Q: What does r2SCAN+rVV10 give for an Y$_{2}$BiO$_{2}$(001)/Zn$_{2}$SnO$_{4}$(001) [spinel (100)] junction (remark: this method failed a lab check: work of separation)?
A: The W$_{sep}$ is 2.67 J/m^2.

Q: What does r2SCAN+rVV10 with HSE06 band edges give for a RbF(100) (Fm-3m)/LiCoO2(10-14) (R-3m) junction?
A: The valence band offset (RbF relative to LiCoO$_{2}$) is -3.64 eV and the conduction band offset (RbF relative to LiCoO$_{2}$) is -0.155 eV.

Q: What does r2SCAN+rVV10 give for the 2D heterostructure WS$_{2}$/WSe$_{2}$?
A: The binding energy per unit area is 17.7 meV/Å², the interlayer spacing is 3.54 Å and the interface dipole potential step is 0.0271 eV.

Task: estimate the r2SCAN result for Ge(001) contacted by Cu.
Answer: interfacial energy 1.17 J/m^2